Simulation summary

LDA run on Ba2InGaO5 [Ima2], Hg substituting for Ga, 1 in 4 (remark: doubtful: the moment doesn't fit the electron count, so bands are partly filled on this k-mesh) finished: net magnetic moment of the simulation cell (spin only) = 0.745 μB, largest atomic spin magnetic moment = 0.095 μB
GGA-PBEsol run on NbMo4Pt2Cu [P-4m2], Ag on the Cu site (Ag(Cu)), 1 out of 4 finished: ΔE_sub = 0.75 eV
r²SCAN run on Pd7WAl16 [P4/mmm], far pair finished: minimum W–W separation = 5.879 Å
r²SCAN run on Ta5Ti3C8 [C222], neutral C vacancy (site 3 of 3), 32-atom cell finished: N(E) within ~0.4 eV of E_F = 0.288 states/eV per atom
GGA-PBEsol run on Cr3N2 [R-3c], neutral N vacancy (V(N)), 40-atom simulation cell (remark: doubtful: the average over energy may be far from the value at the Fermi level itself, and can even change the other way) finished: N(E) within ~0.4 eV of E_F = 1.024 states/eV per atom
HISS run on V3W3N4 [P4mm] finished: N(E) within ~0.4 eV of E_F = 0.361 states/eV per atom
GGA-PBEsol run on Ag4Tl4S6TeSe [P1] finished: energy of mixing ΔE_mix (reference states: Ag2Tl2S3Se and Ag2Tl2S3Te, both in space group C2) = 1.327 meV per atom
r²SCAN run on RaSr2F6 [I4/mmm] finished: CBM effective mass = 0.57 m0